Calculated properties

At the HSE level, the (100) surface of BaSrZnAs2 (Cmc21) (ending in BaSrZnAs2 over BaSrZnAs2, from the bulk band edges) shows an ionization potential of 3.70 eV.
At the HSE level, the (001) surface plane of tetragonal ZnGaAlTe4 (zinc gallium aluminum telluride) (I-4, tetragonal) (top layer a half layer of Ga, then 2 Te, from the bulk band edges) shows an ionization potential of 5.40 eV.
According to r²SCAN, the (110) surface of Bi13O20 (I23) (ending in half a plane of Bi over 3 O, from the bulk band edges) has an ionization potential of 4.95 eV.
At the HSE level, the (210) surface of HfO2 (Pca21) (ending in HfO over HfO and O, from the bulk band edges) shows an ionization potential of 7.74 eV.
At the HSE level, the (001) surface plane of monoclinic ZnMoF5 (zinc molybdenum fluoride) (C2/c, monoclinic) (top layer a half layer of ZnF, then F, from the bulk band edges) shows an ionization potential of 8.28 eV.
At the HSE level, the (101) surface of Mg2OS (Pmmn) (ending in S over MgO, from the bulk band edges) shows an ionization potential of 6.58 eV.
According to HSE, the (011) surface plane of monoclinic CuMn(PO4)2 (P2_1/m, monoclinic) (top layer O, then Cu and O, from the bulk band edges) has an ionization potential of 9.68 eV.
At the HSE level, the (102) surface of TlCdBr3 (Pnma) (ending in Tl over Br, from the bulk band edges) shows an ionization potential of 6.49 eV.
At the HSE level, the (10-10) surface plane of 2H-AgGaO2 (top layer AgO2, then 2 Ga, from the bulk band edges) shows an ionization potential of 6.44 eV.
At the HSE level, the (100) surface plane of tetragonal EuAsO4 (I4_1/amd, tetragonal) (top layer O, then EuAsO2, from the bulk band edges) shows an ionization potential of 8.98 eV.
At the r²SCAN level, the (001) surface plane of tetragonal Cu2FeSnSe4 (copper iron tin selenide) (I-42m, tetragonal) (top layer a half layer of Cu, then 2 Se, from the bulk band edges) shows an ionization potential of 4.91 eV.
According to HSE, the (110) surface plane of orthorhombic MgHg2Te3 (magnesium mercury telluride) (Cmc2_1, orthorhombic) (top layer MgHgTe2, then Hg2Te2, from the bulk band edges) has an ionization potential of 5.51 eV.
At the r²SCAN level, the (001) surface plane of simmonsite (Na2LiAlF6) (top layer a half layer of Na, then F, from the bulk band edges) shows an ionization potential of 7.98 eV.
According to r²SCAN, the (110) surface plane of cubic In3GaO6 (indium gallium oxide) (Ia-3, cubic) (top layer InO2, then Ga2O2, from the bulk band edges) has an ionization potential of 6.72 eV.
At the HSE level, the (10-10) surface plane of alarsite (AlAsO4) (top layer a half layer of AlAs, then 2 O, from the bulk band edges) shows an ionization potential of 9.35 eV.
According to HSE, the (01-12) surface of GdCuO2 (R-3m) (ending in O over GdCu, from the bulk band edges) has an ionization potential of 5.33 eV.
At the HSE level, the (001) surface plane of rorisite (CaClF) (P4/nmm, tetragonal) (top layer Cl, then Ca, from the bulk band edges) shows an ionization potential of 9.02 eV.
At the r²SCAN+rVV10 level, the (001) surface plane of tetragonal Cu2GaAlTe4 (copper gallium aluminum telluride) (I-4, tetragonal) (top layer Ga (out of CuGa), then 2 Te, from the bulk band edges) shows an ionization potential of 4.80 eV.
According to HSE, the (010) surface of Sr3In2P4 (Pnnm) (ending in Sr over P, from the bulk band edges) has an ionization potential of 3.11 eV.
According to r²SCAN, the (101) surface plane of keatite SiO2 (top layer SiO, then O, from the bulk band edges) has an ionization potential of 8.75 eV. In the lab, SiO2 (amorphous) shows an ionisation energy of 9.4 eV.
At the HSE level, the (011) surface plane of triclinic CaAg2F6 (calcium silver fluoride) (P-1, triclinic) (top layer F, then 2 F, from the bulk band edges) shows an ionization potential of 8.97 eV.
At the r²SCAN+U level, the (0001) surface plane of trigonal Ba3MnSn2O9 (barium manganese tin oxide) (P-3m1, trigonal) (top layer Sn, then BaO3, from the bulk band edges) shows an ionization potential of 5.74 eV.
According to HSE, the (11-1) surface plane of monoclinic UH8C14O6 (C2/m, monoclinic) (top layer H (out of H2C2), then O, H, C, HC2 (out of H2C2) and C, from the bulk band edges) has an ionization potential of 7.14 eV.
According to HSE, the (100) surface plane of orthorhombic KTb2CuS4 (potassium terbium copper sulfide) (Cmcm, orthorhombic) (top layer KTb2CuS4, then KTb2CuS4, from the bulk band edges) (remark: 4f levels left out) has an ionization potential of 5.08 eV.
At the HSE level, the (101) surface plane of tetragonal CuMg2InS4 (copper magnesium indium sulfide) (I-42m, tetragonal) (top layer a half layer of Cu, then S, from the bulk band edges) shows an ionization potential of 6.26 eV.
According to r²SCAN, the (011) surface plane of orthorhombic La7GdO12 (lanthanum gadolinium oxide) (I2_12_12_1, orthorhombic) (top layer La4O6, then LaO2, from the bulk band edges) has an ionization potential of 4.41 eV.
At the HSE level, the (111) surface plane of monoclinic K2(H6TeO6)(SeO4) (C2/c, monoclinic) (top layer KH2, then K, from the bulk band edges) shows an ionization potential of 7.58 eV.
At the r²SCAN+rVV10 level, the (-111) surface of C26H28CdN4O8 (P-1) (ending in H over H (out of C3H), C, HO (out of H2O2N), H (out of CH3), CH2 (out of CH3), H, HO, HON (out of H2O2N), CH, H, CH2, 3 C (out of C3H), N, C3H and 3 C, from the bulk band edges) shows an ionization potential of 5.34 eV.
According to r²SCAN, the (101) surface plane of tetragonal MgGa2SiN4 (I-42m, tetragonal) (top layer a half layer of Mg, then N, from the bulk band edges) has an ionization potential of 5.57 eV.
According to HSE, the (010) surface plane of orthorhombic Sr2YGaTe5 (strontium yttrium gallium telluride) (Cmc2_1, orthorhombic) (top layer a half layer of Te, then Te, from the bulk band edges) has an ionization potential of 5.98 eV.
According to r²SCAN, the (110) surface plane of cubic Al8SbAs7 (F-43m, cubic) (top layer Al4As4, then Al4SbAs3, from the bulk band edges) has an ionization potential of 5.35 eV.
According to HSE, the (210) surface plane of cubic Cd3BeSe4 (cadmium beryllium selenide) (P-43m, cubic) (top layer Se, then CdBe, from the bulk band edges) has an ionization potential of 6.86 eV.